Simulation summary

Ag3 Ca1 F6 in C2/m by DFT (r2SCAN) -> formation enthalpy -2.08 eV per atom
Cu1 Ge1 Li1 Se4 Sr1 in I-4, (101) facet by DFT (r2SCAN) -> surface energy γ 0.46 J/m^2
Cu15 Sc16 in Fm-3m, treated as non-magnetic by DFT (r2SCAN) -> ρ 5.16 g/cm^3, atomization energy per atom 4.20 eV per atom, total density of states (TDOS) at EF 0.644 per eV per atom
K2La2S3 in R-3m by r2SCAN+rVV10 -> ρ 3.29 g/cm^3, atomization energy per atom 4.73 eV per atom, total density of states (TDOS) at EF 0.363 per eV per atom
Rb2HgSe in Fm-3m by r2SCAN+rVV10 (remark: with spin-orbit coupling) -> E_hull (compound itself excluded from the hull) 52 meV per atom
Cu3Ta4O12 in R32, neutral O vacancy by DFT (r2SCAN) -> total magnetic moment change ΔM upon vacancy formation -2.01 Bohr magnetons
C1 Cd2 O4 in Pnma by DFT (r2SCAN) -> formation enthalpy -1.37 eV per atom
La1 Si2 in P6/mmm, (10-11) facet by DFT (r2SCAN) -> work function Φ 3.81 eV
Bi1 Sb4 Sc5 in P63/mmc by r2SCAN+rVV10 -> ρ 5.99 g/cm^3, E_hull (compound itself excluded from the hull) -1 meV per atom, atomization energy per atom 4.56 eV per atom, total density of states (TDOS) at EF 0.17 per eV per atom
Ge1 Te3 in P-3m1, (01-12) facet by r2SCAN+rVV10 (remark: perhaps lowered by a distortion) -> surface energy γ 0.28 J/m^2
Br6 Er3 Tb1 in P2/m, (101) facet by r2SCAN+rVV10 (remark: 4f levels left out) -> E_vac − E_VBM (semilocal DFT) 4.26 eV, semilocal electron affinity χ = E_vac − EC 3.33 eV
Cd11Zn4InPTe15 in Cm by HSEsol -> ρ 5.80 g/cm^3, E_hull (compound itself excluded from the hull) 28 meV per atom